[DFT (PBEsol)] epitaxial Nb strained to the in-plane lattice of Ag(110) (remark: the same calculation in r2SCAN+rVV10 missed its lab check on wetting; the program warned about an electronic state): binding energy per atom of the first monolayer relative to free atoms (positive = bound) = 5.74 eV
[DFT (PBEsol)] SrZrO3 perovskite, (001) film at -2% biaxial strain, space group P21/m (remark: not checked against measurements): frequency of the lowest optical mode at Γ in the 20-atom cell without LO-TO splitting = 86 cm⁻¹, frequency of the highest zone-center optical mode (20 atoms per cell, no LO/TO splitting) = 801 cm⁻¹
[PBEsol + SOC + Landauer transport] fcc Au/fcc Rh (111) interface, listed from the bottom up, matched at 13:16 surface cells, strained by up to 1.1%, each crystal's close-packed rows turned from the last one's by 14° (remark: the same calculation in r2SCAN missed its lab check; an idealized interface): resistance–area product (RA) = 0.536 fΩ m², mean electron reflection probability for incidence from the lower Au = 12.7 %, mean reflection coefficient for electrons arriving from the top Rh layer = 66.2 %, ballistic Landauer conductance per unit area = 0.7368 ×10¹⁵ S/m²
[ωB97M-V//r2SCAN+rVV10] amorphous Si3N4 with 4.3 NH2 and 4.3 NH per 100 Å² of surface, reaction MeSO3H → CH3SO3* + H* (MeSO3H = methanesulfonic acid), 1.16 nm² cell (remark: not checked against measurements; its edge-sharing tetrahedra may be unusually reactive; one patch of a glass that a learned potential made; the slab has a lower form): reaction energy with the products still adsorbed, referenced to the separated reactants = -1.83 eV
[hybrid DFT (HSE06)] Ga dangling bond (backed by two As and one O) with Si in place of the Ga near the interface of Al2O3 on cation-terminated In0.5Ga0.5As(001), 0.4 Å into the In0.5Ga0.5As from interface 1, the upper cation-terminated (001) face of In0.5Ga0.5As against Al2O3 (remark: one site in one model): total spin magnetisation in charge state -1 = 1 Bohr magnetons, shortest bond length of the Si atom, to As, charge state -1 = 2.449 Å, intrinsic atomic orbital charge, Si atom, q = -1 = 0.07 e, largest local magnetic moment by Hirshfeld analysis, on Si, charge state -1 = 0.52 Bohr magnetons
[rev-vdW-DF2] C5H5 adsorbed on Ru(0001), 1.02 nm² cell (remark: not checked against measurements): E_f per adsorbate at 1.0 nm⁻² (average, referenced to CH4(g) and H2(g)) = 3.56 eV, E_f per adsorbate at 2.0 nm⁻² (average, referenced to CH4(g) and H2(g)) = 3.64 eV, E_f per adsorbate at 2.9 nm⁻² (average, referenced to CH4(g) and H2(g)) = 3.83 eV, E_f per adsorbate at 3.9 nm⁻² (average, referenced to CH4(g) and H2(g)) = 4.08 eV
[rev-vdW-DF2] hydroxylated (101) face of α-cristobalite SiO2 with 4.9 OH nm⁻² present as single silanols, band of the O-H stretch of hydrogen-bonded OH bonded to Si (the lower in wavenumber of 2 such; one mode per cell) at the reacting site after the step O-H* + SiMe2(NMe2)2 → O-SiMe2(NMe2)* + HNMe2, 1.6 nm² cell (remark: the product may have lower forms): mean length of the bonds involved in the stretch = 1.050 Å
[hybrid DFT (HSE06)] t-zirconium dioxide, Bi on the Zr site (BiZr), with the pure elements as reservoirs (remark: a hybrid suits this metal reservoir poorly; not checked against measurements): E_form (EF at midgap) = 8.10 eV, q minimizing the formation energy E_f(q) at EF = Eg/2 above the VBM = -1 e, formation energy E_f of the defect with charge +1 for a Fermi level at the top of the valence band = 6.60 eV, formation energy E_f of the defect with charge -1 for a Fermi level at the top of the valence band = 10.97 eV
[DLPNO-CCSD(T)/CBS//B3LYP-D4 plus ωB97M-V/SMD solvation] acid hydrolysis of the Si–C bond in the low-k organosilicate cluster model Si(OH)F2-CH3 by aqueous H3O⁺, 3 further explicit waters, etchant at 1 mol/L, associative path (remark: this method missed its lab check; the change with temperature is unreliable; probably too high, as the hydronium must stay beside the bond): common logarithm of the transition-state theory (TST) rate per bond per second in 1 molar etchant at 80 °C = -18.6, common logarithm of the transition-state theory (TST) rate per bond per second in 1 molar etchant at 160 °C = -14.6
[ωB97M-V//ωB97X-D3(BJ)] gaseous FeI(CO)2, name: dicarbonyliodoiron (remark: spin-contaminated): iron 3d content of the orbital containing the added electron in the relaxed negative ion = 49 %, carbon 2p content of the orbital containing the added electron in the relaxed negative ion = 30 %, oxygen 2p content of the orbital containing the added electron in the relaxed negative ion = 17 %, r_rms of the extra electron's orbital in the relaxed anion = 1.6 Å
[ωB97X-D3(BJ)] gaseous Rh(CO)2: permanent electric dipole moment (μ) = 0.02 D
[HSE06-D3(BJ) on r2SCAN+rVV10 geometries] anti-aligned PtS2 bilayer in the AbC AcB registry, under a vertical pressure of 1 GPa, sites lettered from the bottom, anions in capitals (remark: not checked against measurements): out-of-plane potential difference (top minus bottom, in vacuum) = 115.7 mV
[transition-state theory on optB88-vdW//r2SCAN+rVV10] a-HfO2 (6.7 OH/nm²), reaction O-H* + MoO2Br2 → O-MoO2Br* + HBr, 1.19 nm² cell, gas at 10 Pa (remark: r2SCAN+rVV10 missed its lab check on sticking probabilities; one patch of a glass that a learned potential made; with estimated vibrations): Arrhenius parameter Ea for the rate constant from the adsorbed state at 250 °C = 0.85 eV, decadic logarithm of the rate coefficient in s⁻¹ for reaction out of the adsorbed state at 250 °C = 4.9, base-10 logarithm of the reverse rate coefficient in s⁻¹ at 250 °C = 8.5, log10 of the fraction of impinging molecules that react at 250 °C = 0.0
[rev-vdW-DF2] SiCl2OCH3(ads) → SiClOCH3(ads) + Cl(ads) on Si-terminated NbSi2(10-12) (remark: this method missed its lab check; the surface itself rearranges): reaction barrier measured from the adsorbed reactant = 0.41 eV
[HSE06 on r2SCAN geometries] amorphous In-Ga-Zn oxide (In:Ga:Zn = 4:2:3), O atom (bonded to 1 In, 1 Ga and 1 Zn; 3.95 Å from the defect) at an O vacancy (charge 0; the missing O was bonded to 3 In and 1 Zn; nearest metals Zn at 1.8 Å, In at 2.1 Å, In at 2.6 Å, In at 2.7 Å and Ga at 3.1 Å) (remark: such values missed their lab check; a learned potential made the glass): nuclear quadrupole coupling constant C_Q of ¹⁷O = 4.62 MHz
[ωB97M(2)//PBE0-D3(BJ)] gas-phase reaction BMe2(hmds) → BMe2 + hmds, hmds: bis(trimethylsilyl)amido (remark: not checked against measurements): bond dissociation enthalpy, ΔH_298 = 542.7 kJ/mol